DFT results

Compound & Space group & System & Theory & Remark & Result \\
\hline
gaseous Pt(PF3)4⁺ & - & doublet, cation of: tetrakis(trifluorophosphine)platinum & ωB97X-D3(BJ) & - & zero-point energy 1.196 eV \\
glassy HfO$_{2}$ & - & one He atom, at the minimum-energy site of one simulation cell, centre 2.57 Å from the closest atom of the guest-free glass, closest contact He···O = 2.60 Å & r2SCAN on r2SCAN+rVV10 geometries & not checked against measurements; a learned potential made the glass & solution energy (from the free gas, negative if bound) 0.14 eV \\
amorphous InGaZnO4 of low density (5.24 g/cm³) & - & Ga atom (bonded to 4 O; 3.15 Å from the defect) at an O vacancy (charge +2; the missing O was bonded to 1 In and 2 Zn; nearest metals Zn at 2.2 Å, In at 2.4 Å, Zn at 3.0 Å, Ga at 3.1 Å and Ga at 3.2 Å) & LAK on r2SCAN geometries & such values missed their lab check; a learned potential made the glass & quadrupole coupling C_Q of ⁷¹Ga -17.8 MHz \\
clean (110) surface of molybdenum & - & reaction Mo(NtBu)2(NMe2)2 → Mo(NtBu)(NMe2)2* + NtBu* (Mo(NtBu)2(NMe2)2 = bis(tert-butylimido)bis(dimethylamido)molybdenum) at a full inhibitor layer of acetylacetone (enol) (bound by Hacac → C5H7O2* + ½ H2; 3.3 per nm²), less one molecule per cell,, 1.54 nm² periodic slab model & rev-vdW-DF2//r2SCAN+rVV10 & not checked against measurements; from a constrained structure, not a true saddle; its electronic state is in doubt & transition-state energy (relative to the separated reactants) 4.08 eV; activation barrier (from the adsorbed state) 4.86 eV; shift of the transition-state energy by the inhibitor (inhibited less uninhibited surface, each at its best site) 8.28 eV \\
amorphous In-Ga-Zn oxide (In:Ga:Zn = 1:3:6) & - & Zn atom (neighbours O at 1.88, 1.89 and 1.92 Å; nearest metal Ga at 3.00 Å; 2.76 Å from the defect) at an O vacancy (charge +2; the missing O was bonded to 1 In and 3 Zn; nearest metals Zn at 2.2 Å, In at 2.4 Å, Zn at 2.8 Å, Ga at 3.0 Å and Zn at 3.0 Å) & r²SCAN & such values missed their lab check; a learned potential made the glass & quadrupole coupling C_Q of ⁶⁷Zn 55.1 MHz; field-gradient asymmetry η 0.07 \\
amorphous phase of In-Ga-Zn-O with 4:2:3 cation stoichiometry & - & O atom (bonded to 3 In and 1 Zn; 3.63 Å from the defect) at an O vacancy holding one H (charge -1; as H on metal; the missing O was bonded to 2 In and 2 Ga; nearest metals In at 1.5 Å, Zn at 1.7 Å, In at 2.3 Å, Ga at 2.8 Å and Ga at 3.7 Å) & LAK on r2SCAN geometries & such values missed their lab check; a learned potential made the glass; metals trap two of the electrons, and in HSE06 such forms are almost never as stable as charge +1 & quadrupole coupling C_Q of ¹⁷O 2.21 MHz \\
aluminium nitride (AlN) & - & complex of a beryllium-for-aluminum substitution and the aluminum vacancy ($\mathrm{Be_{Al}}$–$\mathrm{V_{Al}}$), spin magnetic moments of 2 and 1 μB in charge states +2 and +1, respectively & r²SCAN & the same atoms are lower as another defect & mass-weighted displacement ΔQ between the charge states (+2/+1) 1.04 amu^½ Å; largest displacement of an atom between the charge states (+2/+1) 0.11 Å \\
gaseous Si(SiH3)F & - & name: fluoro(silyl)silicon & ωB97M-V//ωB97X-D3(BJ) & - & Si 3p share of the extra electron's orbital in the relaxed anion 85 %; H 1s share of the extra electron's orbital in the relaxed anion 6 %; F 2p share of the extra electron's orbital in the relaxed anion 5 %; root-mean-square radius of the extra electron's orbital in the relaxed anion 2.0 Å \\
amorphous phase of In-Ga-Zn-O with 4:1:1 cation stoichiometry & - & O atom (bonded to 4 In at 2.15 to 2.19 Å), quenched structure 4, no defects & HSE06 on r2SCAN geometries & such values missed their lab check; a learned potential made the glass & quadrupole coupling C_Q of ¹⁷O 1.35 MHz \\
glassy Al$_{2}$O$_{3}$ & - & reaction Al-O + H2O → Al-OH + H-O of one molecule with one Al-O bond, minimum from a search over such bonds & PBE0-D3(BJ) on r2SCAN+rVV10 geometries & barely checked against measurements; a learned potential made the glass; probably about 0.2 eV too low, to judge by coupled cluster on molecules; the search is unsure in glasses with a metal; includes a lasting rearrangement of the glass & transition-state energy (relative to the free gas and the empty glass) -0.88 eV \\
c-indium sesquioxide & - & lithium-for-indium substitution ($\mathrm{Li_{In}}$), q = -2, point group C2 & RPBE at r2SCAN's lattice & - & mean distance from Li to 2 O neighbours (for the defect's Li) 2.044 Å \\
CH3N(CH3)CH2CHN(CH2)CH3 adsorbed on Si-terminated NiSi2(111) & - & - & r2SCAN+rVV10//rev-vdW-DF2 & the same calculation in rev-vdW-DF2 missed its lab check & formation energy (against CH4(g), NH3(g) and H2(g)) 5.88 eV \\
near-interface V_N in a pseudomorphic Al$_{0.25}$Ga$_{0.75}$N/GaN(0001) heterostructure & - & 4.1 Å into the Al0.25Ga0.75N from interface 2, the N face, (000-1), of GaN against Al0.25Ga0.75N, at a site bonded to 1 Al + 3 Ga & TASK & one site in one model; shallow levels aren't counted & stable charge with the Fermi level at the VBM of GaN 1 e; stable charge with the Fermi level at the CBM of GaN -1 e \\
Cu & Fm-3m & Cl-Cl pair (Cl on Cu's site), 108-site supercell, 4.85 Å apart, on lattice sites 4.37 Å apart, sharing 2 host neighbours & RPBE on rescaled r2SCAN geometries & the same calculation in r2SCAN missed its lab check on indium's pairs in Cu and Ag; the interaction reaches far, so further shells and periodic images may matter & binding energy (positive if they attract) -0.068 eV \\
gas-phase reaction TiCl3(OiPr) → TiCl3(OH) + propene & - & - & CCSD(T)//PBE0-D3(BJ) & not checked against measurements & reaction enthalpy at 298 K 93.7 kJ/mol \\
amorphous phase of In-Ga-Zn-O with 1:3:2 cation stoichiometry & - & O atom (bonded to 2 Ga and 1 Zn at 1.81 to 2.02 Å), quenched structure 7, no defects & HSE06 on r2SCAN geometries & such values missed their lab check; a learned potential made the glass & quadrupole coupling C_Q of ¹⁷O 3.85 MHz \\
single Mg atom on freestanding 1H-phase WSe$_{2}$ monolayer with two Se vacancies on opposite faces at nearest sites & - & adsorption site, 79-atom periodic sheet & r2SCAN+rVV10 & - & highest filled level relative to the vacuum (on the atom's side) -4.46 eV; lowest empty level relative to the vacuum (on the atom's side) -3.72 eV \\
dehydrated a-SiO$_{2}$ (strained, exposed Si sites, 1.4 free OH nm⁻²) & - & N atom (bonded to 2 C, and to Si of the surface) of intact adsorbed 1,2,4-triazole, coverage = 0.69/nm2 & r2SCAN+rVV10 & one small patch, and a learned potential made the glass; the surface is metastable, as it has a lower form & shortest bond length N-C 1.33 Å; longest bond length N-C 1.37 Å; bond length N-Si (to the surface) 1.88 Å; height above the adsorbate-free surface's top heavy atom 0.2 Å \\
wurtzite GaN co-doped with Ca (16.7% of cation sites) and Sn (16.7% of cation sites) & - & no applied stress, one SQS realization with cell contents Ga$_{32}$Ca$_{8}$Sn$_{8}$N$_{48}$ & LDA & the same calculation in r2SCAN+rVV10 missed its lab check; the gap is narrow, which makes responses unsure & optical permittivity perpendicular to c 6.52; optical permittivity along c 6.71 \\
osmium digermanide (OsGe$_{2}$) & C2/m & r2SCAN-relaxed structure, b < c < a & r2SCAN + Boltzmann transport with a constant mean free path & not checked against measurements; its Fermi surface is small, so slight doping could change this greatly; it has a gap, or nearly one, in some functional, so may be no metal & transverse orbital magnetoresistance Δρ/ρ (averaged over three axes, with field times mean free path at 100 T nm) 2.8 %; transverse orbital magnetoresistance Δρ/ρ (averaged over three axes, with field times mean free path at 1000 T nm) 120 %; longitudinal orbital magnetoresistance Δρ/ρ (averaged over three axes, with field times mean free path at 100 T nm) 0.83 %; longitudinal orbital magnetoresistance Δρ/ρ (averaged over three axes, with field times mean free path at 1000 T nm) 18 % \\
gaseous Pd(allyl) & - & name: (allyl)palladium & ωB97M-V without VV10//ωB97X-D3(BJ) & - & dipole moment 1.15 D \\
isolated neutral Ti–Sn atom pair & - & lowest-energy state found, separate α and β spatial orbitals & scalar-relativistic Hartree-Fock & unlike r2SCAN's & net number of unpaired spins (0.4 Å apart) 2; net number of unpaired spins (0.45 Å apart) 2; net number of unpaired spins (0.5 Å apart) 4; net number of unpaired spins (1.1 Å apart) 4; net number of unpaired spins (1.2 Å apart) 6; net number of unpaired spins (1.8 Å apart) 4 \\
elementary step Co(PF$_{3}$)$_{3}$* → Co(PF$_{3}$)$_{2}$* + PF$_{3}$* on CoAl(110) with mixed Al/Co termination & - & - & harmonic transition-state theory on RPBE//rev-vdW-DF2 & the program warned about an electronic state; the barrier may be far too high, as the path may not begin at the reactant's lowest pose; only an estimate, as no saddle converged & log10 of the forward rate constant in s⁻¹ (200 °C) 7.7; log10 of the forward rate constant in s⁻¹ (300 °C) 8.6; log10 of the forward rate constant in s⁻¹ (400 °C) 9.2; log10 of the backward rate constant in s⁻¹ (300 °C, per site at unit coverages) 1.4 \\
gallium(III) nitride (GaN) & - & complex of a tin-for-gallium substitution and the gallium vacancy ($\mathrm{Sn_{Ga}}$–$\mathrm{V_{Ga}}$), spin magnetic moments of 1 and 0 μB in charge states -1 and -2, respectively & HISS & from an extrapolated curve; such barriers missed their lab check, and real ones can be far lower & classical capture barrier from the configuration-coordinate curves (hole capture at charge -2) 1.12 eV \\